First-principles data

HSE06 run on baddeleyite (zirconium(IV) oxide), interstitial F next to Nb substituting for Zr, charge +1, spin 1/2, about C1 symmetry, nucleus: Zr with 7 O at 2.05 to 2.28 Å, 4.27 Å from the atom with the most spin (remark: a lower, rearranged state exists; the isotropic part lacks core polarization) finished: anisotropic component (A∥ − A_iso)/2 of the ⁹¹Zr hyperfine tensor = -2.55 MHz
r2SCAN run on single interstitial Hf atom in a-Ru₇₂B₂₈, starting positions at the largest voids, after relaxation, mean over sites (remark: this method missed its lab check; a learned potential made the glass; single hops understate the barrier to diffusion) finished: lowest hopping barrier (single jump) = 1.89 eV
HSE06 on r2SCAN geometries run on aluminium arsenide (F4̄3m, No. 216), Mg_Al substitutional defect at a 30° Shockley partial with Al core, Burgers vector 1/6⟨112⟩, line along ⟨110⟩, glide plane (111), core structure: glide set, with its core atoms paired along the line, one defect per 16.1 Å of line (remark: not checked against measurements; includes the potential of a charged line, which depends on the cell) finished: ε(+1/-1) − E_VBM,bulk at the core = 1.30 eV
r2SCAN ΔSCF run on amorphous In₂O₃, hydroxyl's O at an O vacancy holding two H (charge +2) (remark: a learned potential made the glass) finished: site-to-site variation (1σ) in the O 1s core-level shift across 7 sites = 0.44 eV
PBEsol run on one adsorbed silver atom at a step with a triangular microfacet (B type) on the (0001) surface of ruthenium finished: adatom energy at the step bottom relative to the terrace = -0.450 eV
ωB97M-V/SMD//B3LYP-D4 run on acid hydrolysis of the Ga–N bond in the GaN cluster model GaF₂(H₂O)-NHGa(OH)₂(H₂O) by aqueous H₃O⁺, 3 extra explicit H2O, [etchant] = 1 M, hydrolysis pathway (remark: this method missed its lab check; the metal has fewer neighbors than in many solids, so may react far more easily than its film; the metal may hold too few waters; ωB97M-V's barriers on metals are below measured ones; forms with a further bridge, which can be much lower, were left out) finished: ΔG‡ component at 25 °C from the electronic energy in vacuum = 112.3 kJ mol⁻¹, solvation part of ΔG_act (continuum model, T = 25 °C) = -30.2 kJ mol⁻¹, zero-point energy contribution to the Gibbs free energy of activation at 25 °C = -3.8 kJ mol⁻¹, thermal enthalpy part of the Gibbs energy barrier at 25 °C = -2.7 kJ mol⁻¹, entropic component of the activation free energy (−TΔS, 25 °C) = 4.1 kJ mol⁻¹
r2SCAN+rVV10 run on tetragonal (P4mm) PbZr₀.₅Ti₀.₅O₃(001) sandwiched between short-circuited Pt(001) electrodes, 16 cation planes thick, ending in (Zr,Ti)O2 below and PbO above, ordered alloy, fcc Pt strained to fit the film, abrupt single-domain model (remark: not checked against measurements; such voltages were far off in lab checks, mostly with the wrong sign) finished: built-in voltage (ΦBn,top − ΦBn,bottom)/q at D = 0 = 0.45 V
r2SCAN run on zinc blende gallium monoarsenide (F4̄3m, No. 216), Nb substituting for Ga, +1 charge state with 1 unpaired e⁻ finished: Nb displacement from the ideal lattice site = 0.00 angstrom
r2SCAN+rVV10 + harmonic transition-state theory on rescaled rev-vdW-DF2 geometries and vibrations run on outward diffusion of B at the Mo/Si-terminated tetragonal MoSi₂(110) surface, 1.9 B atoms/nm², from the lowest-energy site at a depth of 2.15–4.3 Å to the lowest-energy site within 2.15 Å below the surface (remark: not checked against measurements; a lower minimum on the inner side makes the barrier from there higher; the saddle leads to a state with a displaced host atom) finished: log₁₀ k (T = 200 °C, k in s⁻¹) = -0.5, log₁₀ k (T = 300 °C, k in s⁻¹) = 1.9, log₁₀ k (T = 400 °C, k in s⁻¹) = 3.6
r2SCAN with HSE06 band edges run on lead zirconate titanate 50/50 (R3m, No. 160), As substituting for O, 9b lattice site, coordination shell of 1 zirconium, 1 titanium and 1 lead atoms, mean distance 2.19 Å, atoms exchanged with pure elemental reservoirs (remark: not checked against measurements) finished: formation energy (EF = Eg/2) = 5.82 eV, preferred defect charge q with the electron chemical potential at mid-gap = 5 e
r2SCAN+rVV10 run on wurtzite Al₀.₇₅Y₀.₂₅N(0001) thin-film capacitor with its top and bottom W(110) electrodes shorted together, 8 ML (cation planes), zigzag-chain ordering of the minority cation, bcc W coherently strained to the film, one domain (remark: not checked against measurements) finished: avg. out-of-plane polar cation–anion offset (bulk) = 0.57 angstrom
TASK run on oxygen at an interstitial site near the junction of orthorhombic-phase Hf₀.₅Zr₀.₅O₂(100) and amorphous SiO₂, 1.6 Å into the orthorhombic Hf0.5Zr0.5O2 from interface 2, bonded to 2 Hf + 1 O + 1 Zr at charge +2, bonded to 1 Hf + 2 Zr at charge -2 (remark: one site in one model; includes a wider rearrangement of the stack; the defect moves or rebonds away from this site; the same calculation in HSE06 missed its lab check) finished: U_eff = E(q+1) + E(q−1) − 2E(q) at q = 0 = 1.99 eV, U_eff = E(q+1) + E(q−1) − 2E(q) at q = -1 = -1.54 eV
r2SCAN + one-dimensional multiphonon theory with HSE06 coupling run on 4H-carborundum, vacancy on the Si sublattice next to a C antisite on the Si site, h-site Si next to h-site Si, N↑ − N↓ equivalent to 1 μB with defect charge +1 and 0 μB with defect charge 0 (remark: the same atoms are lower as another defect; may be a broken-symmetry spin state; the spin is unsure; such values missed their lab check badly, and real capture can be far faster) finished: hole capture cross-section σp at 300 K via direct multiphonon emission, defect charge q = 0 before capture = 1.3e-15 cm²
PBEsol run on hafnium(III) nitride (Fm3̄m, No. 225), under [111] uniaxial tensile stress (remark: not checked against measurements; in r2SCAN an instability sets in before the peak) finished: nominal tensile strain at the stress maximum = 42.5 %
RPBE//r2SCAN+rVV10 run on H-terminated Si(111) (one H per surface Si atom), etch step (*Si)SiI3 + HI(g) → *SiH + SiI4(g) (HI breaking the last Si-Si back bond), 1.15 nm² surface cell (remark: not checked against measurements) finished: E_ads of the reactant (negative if bound) = 0.07 eV, E_rxn (non-interacting products minus non-interacting reactants) = -1.09 eV
HSE06 run on extra O atom at an interstitial site near the amorphous HfO₂/amorphous In₂O₃ interface, in amorphous In₂O₃, 6.8 Å away from interface 1, relaxed coordination 1 × In + 2 × O in charge state +2 and 4 × In in charge state -2 (remark: one site in one model; a metastable level; the glass itself may hold the carrier; includes a wider rearrangement of the stack; the defect moves or rebonds away from this site; not converged with the cell's size; its depth differs with its charge; this method missed its lab check; includes rebonding) finished: vertical trap level ET − EV(a-In₂O₃) for charge -1 → -2 = 3.04 eV, reorganisation energy released in charge state -2 after vertical charge transition from -1 = 1.62 eV, vertical trap level ET − EV(a-In₂O₃) for charge -2 → -1 = 0.34 eV, reorganisation energy released in charge state -1 after vertical charge transition from -2 = 1.07 eV, mass-weighted displacement ΔQ between charge states -1 and -2 = 6.9 amu^½ Å
HSE06+rVV10 on r2SCAN+rVV10 geometries run on one Ca atom on free-standing monolayer 1T-SnS2 with one S vacancy in the upper face (remark: not checked against measurements; a trap on the path costs more to leave; from below, a trap on the path costs more to leave) finished: crossing barrier from the upper face to the lower face, with the landed adatom as initial state = 1.41 eV, through-sheet diffusion barrier from below, starting at the landing site = 1.87 eV
rev-vdW-DF2//r2SCAN+rVV10 run on pristine TiN(100) surface, reaction H2O → OH* + H* (dissociative adsorption), 1.16 nm² surface cell (remark: not checked against measurements) finished: reaction energy ΔE, separated reactants → product, at the most favorable site found = -0.79 eV
HSE06 on r2SCAN geometries run on InGaAs₂, PKA on the In sublattice, CuAu-ordered zinc blende, PKA bonded to 4 As, 144-atom supercell, 0 K, recoil along [-0.48 -0.73 1], 14° from the nearest bond direction, impact parameter 0.6 Å to the As atom 2.5 Å ahead, single trajectory at E_PKA = 10.9 eV (remark: not checked against measurements) finished: trajectory's peak potential energy above that of the defect-free crystal = 9.46 eV
G0W0@ωB97X-D3(BJ)//ωB97X-D3(BJ) run on gaseous AlF3(NCMe), name: (acetonitrile)trifluoroaluminium (remark: not checked against measurements) finished: binding energy of the occupied level numbered 8 from the HOMO, degenerate sets counted once = 18.1 eV, binding energy of the occupied level numbered 9 from the HOMO, degenerate sets counted once = 19.7 eV, binding energy of the occupied level numbered 10 from the HOMO, degenerate sets counted once = 26.9 eV, binding energy of the occupied level numbered 11 from the HOMO, degenerate sets counted once = 31.3 eV, binding energy of the occupied level numbered 12 from the HOMO, degenerate sets counted once = 35.2 eV
PBEsol ΔSCF on HSE06 geometries run on GeO₂ on (110)-oriented Ge, O atom (bonded to 2 Ge at 1.73 to 1.79 Å with an angle of 134°; 3.4 Å from the defect's centre; 0.6 Å into the amorphous GeO2 from the interface) at a Ge dangling bond (backed by three Ge) (charge -1; 0.5 Å into the Ge from the interface) in a stack (remark: atoms' shifts narrowly missed their lab check; one small model of the interface) finished: O 1s BE shift vs. the same atom without the defect = -0.35 eV, initial-state contribution to the O 1s core-level shift relative to the same atom without the defect = -0.35 eV, final-state contribution to the O 1s core-level shift relative to the same atom without the defect = 0.00 eV
binary-encounter-Bethe (BEB) theory on G0W0 levels//ωB97X-D3(BJ) run on gaseous SO, name: sulfur monoxide (remark: not checked against measurements) finished: electron-impact ionization rate constant (Maxwellian EEDF, Te = 2 eV) = 8.5e-17 m³/s, electron-impact ionization rate constant (Maxwellian EEDF, Te = 3 eV) = 7.5e-16 m³/s, electron-impact ionization rate constant (Maxwellian EEDF, Te = 5 eV) = 5.3e-15 m³/s, electron-impact ionization rate constant (Maxwellian EEDF, Te = 10 eV) = 2.9e-14 m³/s
LAK on r2SCAN geometries run on In-Ga-O in the amorphous phase (In:Ga at. ratio 3:1), O atom (bonded to 2 In and 1 Ga; to 3 In and 1 Ga without the defect; 3.94 Å from the defect) at interstitial H (charge -1; as H on metal; nearest metals In at 1.7 Å, In at 2.1 Å, In at 2.9 Å, Ga at 3.0 Å and In at 3.6 Å) (remark: such values missed their lab check; a learned potential made the glass; usually not the lowest form at this charge; includes a lasting rearrangement of the glass) finished: oxygen-17 quadrupolar coupling C_Q = 5.34 MHz
BEEF-vdW on rescaled rev-vdW-DF2 geometries run on H in place of one Ni atom 1.7 Å below the ferromagnetic Ni(100) surface, H sits at the side of the vacancy, whose formation is included (remark: the same calculation in rev-vdW-DF2 missed its lab check on pure metals) finished: E_subst(H_Ni) relative to ½ H₂(g) and ferromagnetic Ni(s) = 0.89 eV, ΔE_seg (this site minus the equivalent site at 5.2 Å depth) = -0.59 eV